Simulation summary

RPBE//rev-vdW-DF2 run on reaction Rh(EtCp)(cod)* → Rh(EtCp)* + cod* on Rh(211), cod: 1,5-cyclooctadiene (remark: an adsorbate's ring lies on the surface, and has nearly left its metal; the barrier may be far too high, as the path may not begin at the reactant's lowest pose; DFT didn't follow the whole path; the reactant is unbound in this method, so this means little) finished: activation barrier from the adsorbed reactant = 0.39 eV
optB88-vdW//rev-vdW-DF2 run on the reaction Ru(Me-amd)2(CO)2* → Ru(Me-amd)(CO)2* + Me-amd* on Ru(10-15) precovered with 5.9 Al per nm², 1.69 nm² cell, Me-amd: N,N'-dimethylacetamidinate (remark: the same calculation in rev-vdW-DF2 missed its lab check on clean surfaces' barriers; DFT didn't follow the whole path) finished: activation barrier from the adsorbed reactant = 0.04 eV, energy of the transition state relative to the gas-phase reactant = -4.21 eV
RPBE//rev-vdW-DF2 run on detachment of the acac ligand from AlH₂(acac)* on NiAl(100) (Al-terminated), acac: acetylacetonate (remark: a bond is so stretched that an adsorbate may be little more than its pieces) finished: activation barrier from the adsorbed reactant = 0.75 eV
rev-vdW-DF2 run on the reaction Co(CH2CHCH2)(CO)3* → Co(CO)3* + CH2CHCH2* on Co/Si-terminated CoSi(100) precovered with 5.1 CH3 per nm², 1.56 nm² cell (remark: this method missed its lab check on clean surfaces' barriers; the barrier may be too high, as the path starts above the reactants' lowest state) finished: activation barrier from the adsorbed reactant = 1.70 eV, energy of the transition state relative to the gas-phase reactant = 0.48 eV, energy of the transition state less that on the clean surface, both relative to the gas = 1.32 eV
r2SCAN+rVV10//rev-vdW-DF2 run on dissociation of adsorbed RuH₂(PF₃) into adsorbed RuH(PF₃) and H on the Al/Ru-terminated RuAl(110) surface (remark: the same calculation in rev-vdW-DF2 missed its lab check; a ligand is bound by another atom than usual; the energy of spin polarization is rev-vdW-DF2's; the slab's lower magnetic state isn't used) finished: activation barrier from the adsorbed reactant = 0.13 eV
RPBE//rev-vdW-DF2 run on reaction Hf(CH3O)(MeCp)2(CH2)* → Hf(CH3O)(MeCp)2* + CH2* on Hf/N-terminated HfN(100) (remark: only an estimate, as no saddle converged) finished: activation barrier from the adsorbed reactant = 1.33 eV
rev-vdW-DF2 run on HCOOH(a) → CHOH(a) + O(a) on the Mo(321) surface with a preadsorbed iodine density of 5.4 atoms/nm², periodic surface cell of 1.11 square nanometres (remark: this method missed its lab check on clean surfaces' barriers; the layer rearranges into a higher form than its reference, and a lower one may exist) finished: activation barrier from the adsorbed reactant = 0.20 eV, reverse activation barrier from the separately adsorbed products = 1.17 eV, energy of the transition state less that on the clean surface, both relative to the gas = 1.05 eV
rev-vdW-DF2 run on CH₃CH* → CH₂CH* + H* on the Si/Ti-terminated C54-TiSi₂(131) surface (lattice parameters a < b < c) (remark: this method missed its lab check) finished: activation barrier from the adsorbed reactant = 0.66 eV
r2SCAN+rVV10//rev-vdW-DF2 run on HfSi(210) surface reaction COOH* → CO₂* + H* (Si-terminated slab, cell edges b < c < a) (remark: the same calculation in rev-vdW-DF2 missed its lab check) finished: activation barrier from the adsorbed reactant = 0.57 eV
optB88-vdW//rev-vdW-DF2 run on CF₂C(O)CC(CF₃)O* → CF₃C(O)CC(CF)O* + F* on θ-CuAl₂(101) (Al/Cu-terminated) (remark: the same calculation in rev-vdW-DF2 missed its lab check; the surface itself rearranges) finished: activation barrier from the adsorbed reactant = 0.54 eV
optB88-vdW//rev-vdW-DF2 run on reaction Ta(CH3C(CH2)(CH3)N)(N(CH3)2)3* → Ta(N(CH3)2)3* + CH3C(CH2)(CH3)N* on N-terminated ε-TaN(10-11) (remark: the same calculation in rev-vdW-DF2 missed its lab check) finished: activation barrier from the adsorbed reactant = 1.58 eV
optB88-vdW//rev-vdW-DF2 run on dissociation of adsorbed SiH₂I into adsorbed SiH₂ and I on the Co/Si-terminated CoSi₂(110) surface (remark: the same calculation in rev-vdW-DF2 missed its lab check) finished: activation barrier from the adsorbed reactant = 0.08 eV
r2SCAN+rVV10//rev-vdW-DF2 run on reaction HBr* → Br* + H* on Al-terminated D023-ZrAl₃(110) (remark: the same calculation in rev-vdW-DF2 missed its lab check) finished: activation barrier from the adsorbed reactant = 0.06 eV, energy of the transition state relative to the gas-phase reactant = -0.22 eV
r2SCAN+rVV10//rev-vdW-DF2 run on SiH₃N(CH₃)₂* dissociation into SiH₂N(CH₃)₂* and H* on Si-terminated TaSi₂(10-12) with 17.7 preadsorbed Ta atoms per nm², periodic surface cell of 1.53 square nanometres (remark: the same calculation in rev-vdW-DF2 missed its lab check on clean surfaces' barriers; an adsorbed state may be short-lived; it may split as it lands; the layer has a lower arrangement that the search missed) finished: activation barrier from the adsorbed reactant = 0.11 eV
r2SCAN+rVV10//rev-vdW-DF2 run on Al–Cl bond cleavage in surface-bound Al(CH₃CH(CH₂)CH₃)3Cl, giving adsorbed Al(CH₃CH(CH₂)CH₃)3 and adsorbed Cl, on Al/Cu-terminated η2-CuAl(001) (lattice axes b < c < a) (remark: the same calculation in rev-vdW-DF2 missed its lab check) finished: activation barrier from the adsorbed reactant = 0.73 eV
r2SCAN+rVV10//rev-vdW-DF2 run on reaction AlH2(Me-amd)* → AlH(Me-amd)* + H* on Al-terminated Ni2Al3(10-11), Me-amd: N,N'-dimethylacetamidinate (remark: the same calculation in rev-vdW-DF2 missed its lab check) finished: activation barrier from the adsorbed reactant = 0.85 eV, energy of the transition state relative to the gas-phase reactant = -2.30 eV